gas-phase reaction SnCl3(OCH2CF3) → SnCl3 + OCH2CF3 by PBE0-D3(BJ) (remark: not checked against measurements) -> bond dissociation enthalpy at 298 K 284.6 kJ/mol, reaction entropy at 298 K and 1 bar 190 J/(mol K)